Simulation summary

cubic ordered Hf₀.₂₅Ti₀.₇₅N (Pm3̄m)
functional: r2SCAN, Reuss's bound at 300 K
B_R (300 K, r2SCAN): 274.1 GPa

LiEuSn (P-6m2)
functional: r2SCAN, Reuss's bound at 300 K
B_R (300 K, r2SCAN): 32.2 GPa

rhombohedral TbNi₆Ge₄ (R3̄m)
functional: r2SCAN, Reuss's bound at 300 K
B_R (300 K, r2SCAN): 138.9 GPa

Sc2CuGa8 (P4/mmm)
functional: r2SCAN, Reuss's bound at 300 K
B_R (300 K, r2SCAN): 78.3 GPa

SrLaMnNbO6 (Pc)
functional: r2SCAN, Reuss's bound at 300 K
B_R (300 K, r2SCAN): 140.9 GPa

B1 BaO
functional: r2SCAN, Reuss's bound at 300 K
B_R (300 K, r2SCAN): 71.5 GPa
observed: bulk modulus 66.2 GPa (halite, 298 K, isothermal, K' fixed at 5.7)

Nb3AsTe3 (P63/m)
functional: r2SCAN, Reuss's bound at 300 K
B_R (300 K, r2SCAN): 66.4 GPa

orthorhombic CoNiCuGe₂ (Pmma)
functional: r2SCAN, Reuss's bound at 300 K
B_R (300 K, r2SCAN): 146.8 GPa

kesterite Ag2ZnGeS4 (I-4)
functional: r2SCAN, Reuss's bound at 300 K
B_R (300 K, r2SCAN): 63.4 GPa

hexagonal CaRh₆Si₃As (P6̄m2)
functional: r2SCAN, Reuss's bound at 300 K
B_R (300 K, r2SCAN): 191.9 GPa

tetragonal CaPdAlSi₂ (I4̄m2)
functional: r2SCAN, Reuss's bound at 300 K
B_R (300 K, r2SCAN): 94.6 GPa